[PBE] zinc-blende HgTe, (110) surface plane, 9.4 Å film: electron affinity = 4.34 eV; vs experiment: HgTe (F-43m): electron affinity = 5.5 eV
[PBE+D3] LaSbO4 (space group Pbcn), (010) surface, 12.9 Å film: electron affinity = 2.82 eV
[PBEsol] TiSiO₄ (space group Imm2), (110) surface plane, 4.9 Å film: electron affinity = 5.59 eV
[PBE] LaLuO₃ (space group P3m1), (112̄0) surface plane, 7.5 Å film: electron affinity = 1.38 eV